bixbyite In₂O₃ (space group Ia-3, cubic), substitutional scandium on the indium site (ScIn), In(C2) site, q = +2, without phonon-carrier scattering, n_def = 1e20 cm⁻³
functional: r2SCAN + T-matrix and Boltzmann transport
remark: this method missed its lab check on dopants that give free carriers
mean phonon-defect scattering rate from the mass change alone (0.5 THz): 0.0057 ns⁻¹
mean phonon-defect scattering rate from the mass change alone (1 THz): 0.086 ns⁻¹
mean phonon-defect scattering rate from the mass change alone (1.5 THz): 0.42 ns⁻¹
mean phonon-defect scattering rate from the mass change alone (2 THz): 1.3 ns⁻¹
mean phonon-defect scattering rate from the mass change alone (3 THz): 6.8 ns⁻¹
mean phonon-defect scattering rate from the mass change alone (4 THz): 26 ns⁻¹

beta-Si₃N₄ (space group P6₃/m, hexagonal), substitutional phosphorus on the nitrogen site (PN), N(6h) site, charge -2, P displaced off the lattice site, without free-carrier scattering, 1e20 cm⁻³ defects
functional: r2SCAN + T-matrix and Boltzmann transport
remark: this method missed its lab check on dopants that give free carriers; this method makes the pure crystal's conductivity far too high
mean phonon-defect scattering rate from the mass change alone (2 THz): 0.051 ns⁻¹
mean phonon-defect scattering rate from the mass change alone (3 THz): 0.46 ns⁻¹
mean phonon-defect scattering rate from the mass change alone (4 THz): 1.2 ns⁻¹
mean phonon-defect scattering rate from the mass change alone (6 THz): 26 ns⁻¹
mean phonon-defect scattering rate from the mass change alone (8 THz): 36 ns⁻¹
mean phonon-defect scattering rate from the mass change alone (12 THz): 28 ns⁻¹

beta-Ga2O3 (space group C2/m), Mn on Ga's site, octahedral Ga site, charge +1, 3 unpaired electrons, no free-carrier scattering, 1e20 defects/cm³
functional: r2SCAN + T-matrix and Boltzmann transport
remark: this method missed its lab check on dopants that give free carriers; leaves out scattering by the defect's spin or reorientation; the longest shear waves are probably too slow
mean phonon-defect scattering rate from the mass change alone (1 THz): 0.0036 ns⁻¹

corundum (Al₂O₃), substitutional platinum on the aluminum site (PtAl), charge state -3, off-center Pt, free-carrier scattering neglected, defect concentration 1×10²⁰ cm⁻³
functional: HSE06 (partly with r2SCAN force constants) + T-matrix and Boltzmann transport
remark: the same calculation in r2SCAN missed its lab check on dopants that give free carriers
mean phonon-defect scattering rate from the mass change alone (2 THz): 5.3 ns⁻¹
mean phonon-defect scattering rate from the mass change alone (3 THz): 100 ns⁻¹
mean phonon-defect scattering rate from the mass change alone (4 THz): 540 ns⁻¹
mean phonon-defect scattering rate from the mass change alone (6 THz): 79 ns⁻¹
mean phonon-defect scattering rate from the mass change alone (8 THz): 68 ns⁻¹
mean phonon-defect scattering rate from the mass change alone (12 THz): 42 ns⁻¹

diamond (C), substitutional iodine dopant (IC), q = +2, 1 unpaired spin, defect density 1e20 cm⁻³, without phonon-carrier scattering
functional: HSE06 (partly with r2SCAN force constants) + T-matrix and Boltzmann transport
remark: the same calculation in r2SCAN missed its lab check on dopants that give free carriers; leaves out scattering by the defect's spin or reorientation; from a small supercell, whose images affect the defect strongly
mean phonon-defect scattering rate from the mass change alone (4 THz): 7.0 ns⁻¹
mean phonon-defect scattering rate from the mass change alone (6 THz): 140 ns⁻¹
mean phonon-defect scattering rate from the mass change alone (8 THz): 900 ns⁻¹
mean phonon-defect scattering rate from the mass change alone (12 THz): 100 ns⁻¹
mean phonon-defect scattering rate from the mass change alone (16 THz): 60 ns⁻¹
mean phonon-defect scattering rate from the mass change alone (24 THz): 75 ns⁻¹

ZnO, substitutional platinum on the zinc site (PtZn), q = -1, spin 1/2, with off-center relaxation of Pt, defects at 1×10²⁶ m⁻³, phonon-electron scattering omitted
functional: r2SCAN + T-matrix and Boltzmann transport
remark: this method missed its lab check on dopants that give free carriers; leaves out scattering by the defect's spin or reorientation
mean phonon-defect scattering rate from the mass change alone (1.5 THz): 9.8 ns⁻¹
mean phonon-defect scattering rate from the mass change alone (2 THz): 82 ns⁻¹
mean phonon-defect scattering rate from the mass change alone (3 THz): 29 ns⁻¹
mean phonon-defect scattering rate from the mass change alone (4 THz): 26 ns⁻¹

InAs, substitutional gold on the indium site (AuIn), defect conc. 1E20/cm³, zero charge, 2 unpaired e⁻
functional: PBEsol (partly with r2SCAN force constants) + T-matrix and Boltzmann transport
remark: the same calculation in r2SCAN missed its lab check; leaves out scattering by the defect's spin or reorientation; from a small supercell, whose images affect the defect strongly; the host's gap nearly or wholly closes in this functional
mean phonon-defect scattering rate from the mass change alone (0.5 THz): 0.046 ns⁻¹
mean phonon-defect scattering rate from the mass change alone (1 THz): 3.0 ns⁻¹
mean phonon-defect scattering rate from the mass change alone (1.5 THz): 14 ns⁻¹
mean phonon-defect scattering rate from the mass change alone (2 THz): 9.8 ns⁻¹